Formula; System; Method; Remark; Result
oxygen vacancy with incorporated nitrogen near the interface between amorphous La2O3 and the amorphous HfO2 beneath it; at a depth of 0.5 Å in amorphous HfO2 from interface 1; HISS; "one site in one model; not checked against measurements"; "binding energy of N relative to a free N atom (positive if bound), charge state 0 before and after binding 5.93 eV; binding energy of N relative to a free N atom (positive if bound), charge state -1 before and after binding 8.75 eV; E_bind of N (isolated-atom reference, positive = stable against loss of the atom), EF at the amorphous La2O3 CBM 8.40 eV"
oxygen vacancy with incorporated nitrogen near the interface between amorphous Hf0.5Zr0.5O2 and the amorphous SiO2 beneath it; at a depth of 1.2 Å in amorphous Hf0.5Zr0.5O2 from interface 1; DFT-r2SCAN; "one site in one model; a nearby site is lower; a lower state of another sort isn't counted; a lower structure may be missing; not checked against measurements"; binding energy with respect to atomic N (positive = exothermic binding) at EF = EV + Eg/2 of amorphous Hf0.5Zr0.5O2 4.86 eV
a regular Si-Si bond with added N near the interface of Si4O5N2 on Si(001); 1.0 Å into the Si from interface 1; DFT-HSE06; "one site in one model; not checked against measurements"; "binding energy of N relative to a free N atom (positive if bound), charge state 0 before and after binding 4.96 eV; binding energy Eb with respect to a free N atom (EF at the Si VBM, Eb > 0 if bound) 4.96 eV; BE relative to gas-phase atomic N (EF = (EC + EV)/2 of Si, positive = favorable binding) 5.21 eV; Eb vs. free N atom (EF = EC of Si, positive if bound) 5.78 eV"
(V_S + N) near the interface of monolayer MoS2 with an overlying amorphous Al2O3 film; 1.5 Å inside the MoS2 monolayer, measured from interface 1; r2SCAN+rVV10; "one site in one model; not checked against measurements"; "binding energy of N relative to a free N atom (positive if bound), charge state 0 before and after binding 5.92 eV; energy to remove the bound N as a free atom, with EF at the VBM of monolayer MoS2 6.04 eV; binding energy of N relative to the free atom (positive = bound), Fermi energy at the gap centre of monolayer MoS2 6.13 eV"
an O vacancy with added N near the interface of amorphous ZrO2 on amorphous SiO2; 1.2 Å into the amorphous ZrO2 from interface 1; DFT-HSE06; "one site in one model; the defect moves or rebonds away from this site; a lower structure may be missing; includes a wider rearrangement of the stack; an unsure charge correction; not checked against measurements"; energy released on binding a free N atom, with the Fermi level at the valence-band maximum of amorphous ZrO2 8.98 eV
V_O + N near the interface of o-HfO2(100) on amorphous SiO2; at a depth of 0.3 Å in orthorhombic HfO2, measured from interface 1; DFT-HSE06; "one site in one model; includes a wider rearrangement of the stack; not checked against measurements"; "binding energy of N relative to a free N atom (positive if bound), charge state +2 before and after binding 1.78 eV; binding energy of N relative to a free N atom (positive if bound), charge state +1 before and after binding 4.25 eV"
near-interface V_O–N complex for SiO2 on polar-face 4H-SiC; depth 0.7 Å in a-SiO2 from interface 2, on C-face 4H-SiC (000-1); DFT-HSE06; "one site in one model; not checked against measurements"; "binding energy of N relative to a free N atom (positive if bound), charge state +1 before and after binding 5.74 eV; binding energy of N relative to a free N atom (positive if bound), charge state 0 before and after binding 4.42 eV; binding energy of N relative to a free N atom (positive if bound), charge state -1 before and after binding 6.33 eV; N binding energy Eb (vs. free atom, positive = bound, EF at the 4H-SiC VBM) 5.08 eV; nitrogen binding energy referenced to the isolated atom (Fermi energy at the center of the 4H-SiC bandgap, positive if favorable) 4.42 eV; Eb vs. free N atom (EF = Ec of 4H-SiC, > 0 if bound) 5.49 eV"
oxygen vacancy with incorporated nitrogen near the interface between amorphous SiO2 and the amorphous InGaZnO4 beneath it; at a depth of 2.2 Å in amorphous InGaZnO4 from interface 2; DFT-HSE06; "one site in one model; includes a wider rearrangement of the stack; an unsure charge correction; not checked against measurements"; binding energy of N relative to a free N atom (positive if bound), charge state +1 before and after binding 3.67 eV
an O vacancy with added N near the interface of Al2O3 on Ge(001); 0.4 Å into the amorphous Al2O3 from interface 1, the upper (001) face of Ge against Al2O3; DFT-HSE06; "one site in one model; not checked against measurements"; "binding energy of N relative to a free N atom (positive if bound), charge state 0 before and after binding 4.87 eV; binding energy Eb with respect to a free N atom (EF at the Ge VBM, Eb > 0 if bound) 4.87 eV; BE relative to gas-phase atomic N (EF = (EC + EV)/2 of Ge, positive = favorable binding) 5.04 eV; Eb vs. free N atom (EF = EC of Ge, positive if bound) 5.37 eV"
an O vacancy with added N near the interface of amorphous HfO2 on amorphous Al2O3; 0.1 Å into the amorphous Al2O3 from interface 1; DFT-r2SCAN; "one site in one model; the defect moves or rebonds away from this site; a lower structure may be missing; an unsure charge correction; its depth differs with its charge; not checked against measurements"; energy released on binding a free N atom, with the Fermi level at the valence-band maximum of amorphous HfO2 2.82 eV
regular Si-Si bond with added N near the SiO2/Si(001) interface (model 3); Si side of interface 1, d = 1.6 Å; DFT-r2SCAN; "one site in one model; the defect moves or rebonds away from this site; not checked against measurements"; "binding energy of N relative to a free N atom (positive if bound), charge state +1 before and after binding 7.86 eV; binding energy Eb with respect to a free N atom (EF at the Si VBM, Eb > 0 if bound) 6.64 eV; BE relative to gas-phase atomic N (EF = (EC + EV)/2 of Si, positive = favorable binding) 6.26 eV"